First-principles data

NaCuHfSe$_{3}$ (space group Pnma) by the study of doping limits (r2SCAN, against HSE06's band edges) => p-type doping limit above the valence-band top -0.64 eV, n-type doping limit below the conduction-band bottom 0.31 eV
Mg$_{30}$HgZnSe$_{32}$ (space group Pm$\bar{3}$m) by the study of doping limits (r2SCAN+rVV10, against HSE06's band edges) => p-type doping limit above the valence-band top 0.18 eV, n-type doping limit below the conduction-band bottom 0.43 eV, lower doping limit 0.18 eV
ordered GaSe$_{0.25}$S$_{0.75}$ (space group P6$_{3}$/mmc) by the study of doping limits (r2SCAN+rVV10, against HSE06's band edges) => p-type doping limit above the valence-band top -0.30 eV, n-type doping limit below the conduction-band bottom -0.23 eV, higher doping limit -0.23 eV
Ca$_{2}$PI (space group R$\bar{3}$m) by the study of doping limits (r2SCAN, against HSE06's band edges) => p-type doping limit above the valence-band top 0.44 eV, n-type doping limit below the conduction-band bottom -0.61 eV, higher doping limit 0.44 eV
ordered W$_{0.5}$Mo$_{0.5}$Te$_{2}$ (space group Pm) by the study of doping limits (r2SCAN+rVV10, against HSE06's band edges) => p-type doping limit above the valence-band top -0.92 eV, n-type doping limit below the conduction-band bottom -0.59 eV
TlBeAlO$_{4}$ (space group Pnma) by the study of doping limits (r2SCAN, against HSE06's band edges) => p-type doping limit above the valence-band top 0.96 eV, n-type doping limit below the conduction-band bottom -0.19 eV
Zn26SnTe27 (space group P3m1) by the study of doping limits (r2SCAN+rVV10, against HSE06's band edges) => p-type doping limit above the valence-band top -0.84 eV, n-type doping limit below the conduction-band bottom 1.41 eV
Cs₂NdScS₄ (space group P2/c, No. 13) by the study of doping limits (r2SCAN+rVV10, against HSE06's band edges) => p-type doping limit above the valence-band top 0.15 eV, n-type doping limit below the conduction-band bottom -0.60 eV, higher doping limit 0.15 eV
Li$_{2}$SiTeSe$_{2}$ (space group Cmc2$_{1}$) by the study of doping limits (r2SCAN+rVV10, against HSE06's band edges) => p-type doping limit above the valence-band top 0.60 eV, n-type doping limit below the conduction-band bottom 0.70 eV, lower doping limit 0.60 eV
Mg$_{3}$Be$_{2}$Mo$_{2}$N$_{6}$ (space group P$\bar{3}$m1) by the study of doping limits (r2SCAN, against HSE06's band edges) => p-type doping limit above the valence-band top -2.10 eV, n-type doping limit below the conduction-band bottom -0.22 eV
ordered In$_{0.0625}$Ga$_{0.9375}$N (space group I$\bar{4}$3m) by the study of doping limits (r2SCAN, against HSE06's band edges) => p-type doping limit above the valence-band top -0.32 eV, n-type doping limit below the conduction-band bottom -1.16 eV
TbIrSe$_{3}$ (space group Pnma) by the study of doping limits (r2SCAN+rVV10, against HSE06's band edges) => p-type doping limit above the valence-band top -1.06 eV, n-type doping limit below the conduction-band bottom 0.66 eV